DFT results

We ran SCAN on the Ti-Ta-Mo compound TiTaMo4 [Cmmm] and found that its DOS near EF (about ±0.2 eV) is 0.564 states/eV per atom.

When K2HgSiSe4 [I-42m] is calculated with DFT (PBEsol), the formation enthalpy is -0.8 eV atom⁻¹.

We ran PET-OMAD-S (machine-learned potential) on the Ti-Pt-Li compound TiPt3Li2 [Cmmm] and found that its lowest ω_opt(Γ) (< 0 if imaginary) is 88.81 cm⁻¹.

We ran MACE-MPA-0 (machine-learned potential) on Li2PbO3 (lithium lead oxide) [Cmc2_1] and found that its GH is 29.21 GPa, its E_Hill is 75.44 GPa, its Poisson's ratio νH in the Hill approximation is 0.291, its longitudinal sound speed in the polycrystalline material is 4.160 km/s, its transverse sound velocity vt of the polycrystalline aggregate is 2.257 km/s and its elastic Debye temperature θD is 319.0 K.

We ran HSE06+D3 on thiourea phase I (CH4N2S) (P = 4 GPa) and found that its volume per atom is 9 A^3/atom.

When the Cu-Bi compound CuBi [Pmma] is calculated with r²SCAN+D3(BJ), the DOS near EF (about ±0.2 eV) is 0.306 states/eV per atom.

When ordered MgSe0.125Te0.875 [Pmm2] is calculated with DFT (r2SCAN), the average electron effective mass is 0.23 m0.

We ran DFT (PBEsol) on the Fe-Ni-Pt compound Fe4Ni3Pt2 [Imm2] and found that its net magnetization is 1.5 μB per atom.

When CrCu5 [Cmmm] is calculated with DFT (PBEsol), the ρ_calc is 8.639 g/cm^3, the mean nearest-neighbor separation is 2.529 Å, the a is 3.662 Å, the cell length b is 10.76 Å, the c-axis length is 3.609 Å and the mean Cu-site bond distance (CN = 12) is 2.557 Å.

We ran hybrid DFT (HSE06) on CoSnF6 (cobalt tin fluoride) [I4/m] (nonmagnetic calculation) and found that its DOS near EF (about ±0.4 eV) is 0.190 states/eV per atom.

We ran r²SCAN+D3(BJ) on C7H8As2O2 [Cc] and found that its formation enthalpy is -0.1 eV atom⁻¹.

We ran PBE0 on Hg2MgSeTe2 [P3m1] and found that its computed min. direct gap is 1.131 eV.

When CH3SiNO [Pnma] is calculated with rVV10, the computed band-gap energy is 5.5 eV.

When ZnIn2SnP4 (zinc indium tin phosphide) [Amm2] is calculated with DFT (PBEsol), the energy per atom referenced to the I-42m atomic arrangement is 23.73 meV atom⁻¹.

We ran DFT (r2SCAN) on CoPt5Si3 (cobalt platinum silicide) [I-4m2] and found that its single-crystal elastic constant C33 is 395.8 GPa, its single-crystal elastic constant C44 is 64.47 GPa, its Poisson's ratio νH in the Hill approximation is 0.332, its longitudinal sound speed in the polycrystalline material is 4.965 km/s, its transverse sound velocity vt of the polycrystalline aggregate is 2.492 km/s and its elastic Debye temperature θD is 339.1 K.

We ran DFT (PBEsol) on Mo3VO8 (molybdenum vanadium oxide) [Pmm2] and found that its volume per atom is 18 A^3/atom.

We ran vdW-DF-C09 on NiGe2 [C2/m] (-1.5% uniaxial strain along [100]) and found that its DOS near EF (about ±0.2 eV) is 0.331 states/eV per atom.

We ran BEEF-vdW on MoRh4Cu [I422] and found that its volume per atom is 15 A^3/atom.

We ran PET-OMat-S (machine-learned potential) on Nb3CrAl2Si2 (niobium chromium aluminum silicide) [P3m1] and found that its formation enthalpy is 0.0 eV atom⁻¹.

When the Rh-Cu compound RhCu7 [Fm-3m] ((001)-plane biaxial strain: -1%) is calculated with hybrid DFT (HSE06), the DOS near EF (about ±0.2 eV) is 0.308 states/eV per atom, the E_strained − E_unstrained is 0.804 meV atom⁻¹ and the average in-plane stress (tensile positive) is -1.229 GPa.

When Ni9ZnSb2 (nickel zinc antimonide) [P4/mmm] is calculated with WC, the DOS near EF (about ±0.4 eV) is 0.861 states/eV per atom, the spin polarisation near the Fermi level is -3.46 % and the maximum local spin moment is 0.094 μ_B.

When CdMnSe2 [Cm] is calculated with DFT (r2SCAN), the computed band-gap energy is 1.5 eV.

When In5N4P [R3m] (+2% uniaxial deformation along [11-20]) is calculated with GFN1-xTB (tight binding), the E_strained − E_unstrained is 1.700 meV atom⁻¹ and the σ (uniaxial, tension positive) is 1.466 GPa.

When MnCoZn2 [I4/mmm] is calculated with hybrid DFT (HSE06), the computed band-gap energy is 0.0 eV.